Calculated properties

r2SCAN ΔSCF on r2SCAN+rVV10 geometries gives a C atom (in CH3; bonded to 3 H, and to Ga of the surface) of reacted GaMe3 (split into C2H6Ga (on As) and CH3 (on Ga)) on clean (110) surface of In0.5Ga0.5As (coverage 0.69 per nm²) (remark: not checked against measurements; the alloy is an ordered stand-in; other products may be lower) a core-level C 1s binding-energy shift (relative to C bonded to 3 H and Ga in gaseous GaMe3) of -1.64 eV, an initial-state part of the C 1s shift (relative to C bonded to 3 H and Ga in gaseous GaMe3) of 0.41 eV and a final-state (screening) part of the C 1s shift (relative to C bonded to 3 H and Ga in gaseous GaMe3) of -2.05 eV.

transition-state theory with Eckart tunneling on ωB97M-V//ωB97X-D3(BJ) gives the gas-phase protolysis Ni(CH2CHCH2)Cp + (CH3)2NNH2 → Ni(CH3N(CH3)NH)Cp + CH3CHCH2 (remark: this method missed its lab check on rates) a log10 of the reaction probability per collision (100 °C, high-pressure limit) of -16.6, a log10 of the reaction probability per collision (200 °C, high-pressure limit) of -14.6, a log10 of the reaction probability per collision (300 °C, high-pressure limit) of -13.3 and a log10 of the reaction probability per collision (400 °C, high-pressure limit) of -12.3.